Calculated properties

At the HSE06 on r2SCAN geometries level, a Ga atom (bonded to 4 O; 3.80 Å from the defect) at interstitial H (charge -1; as a hydroxyl; nearest metals Zn at 2.5 Å, In at 2.5 Å, In at 2.6 Å, Zn at 2.6 Å and In at 3.6 Å) in amorphous InGaZnO4 of low density (5.24 g/cm³) (remark: such values missed their lab check; a learned potential made the glass; metals trap two of the electrons, and in HSE06 such forms are almost never as stable as charge +1; includes a lasting rearrangement of the glass) shows a quadrupole coupling C_Q of ⁷¹Ga of 15.2 MHz.
According to HSE06 on r2SCAN geometries, a Ga atom (with a share of the trapped electrons; neighbours O at 1.84, 1.91 and 1.97 Å; nearest metal In at 2.55 Å; 2.6 Å from the defect) at an O vacancy holding one H (charge -1; as H on metal; the missing O was bonded to 1 In, 1 Ga and 1 Zn; nearest metals In at 2.0 Å, Zn at 2.1 Å, Ga at 2.6 Å, Ga at 3.2 Å and Zn at 3.5 Å) in amorphous In-Ga-Zn oxide (In:Ga:Zn = 1:2:1) (remark: such values missed their lab check; a learned potential made the glass; metals trap two of the electrons, and in HSE06 such forms are almost never as stable as charge +1; includes a lasting rearrangement of the glass) has a quadrupole coupling C_Q of ⁷¹Ga of 27.8 MHz and a field-gradient asymmetry η of 0.20.